Computed values

According to PBEsol, CaSrBa2C4O12 (Pm) has a lowest optical phonon at the zone centre (negative if imaginary) of 52.53 cm⁻¹, a mean electronic relative permittivity of 2.872 and a long-wavelength refractive index (mean over directions) of 1.694.
At the SevenNet-l3i5 (machine-learned potential) level, Ta2WAl3 (R-3m) shows a lowest optical phonon at the zone centre (negative if imaginary) of 75.62 cm⁻¹.
According to PBEsol, Cd2SrRb2S4 (C2/m) (ε_biax = -2% in the (001) plane) has a lowest optical phonon at the zone centre (negative if imaginary) of 49.08 cm⁻¹, a mean electronic relative permittivity of 4.638 and a long-wavelength refractive index (mean over directions) of 2.154.
According to PET-OMat-S (machine-learned potential), BiHf2Sc2Sb (I4mm) has a lowest optical phonon at the zone centre (negative if imaginary) of 68.78 cm⁻¹.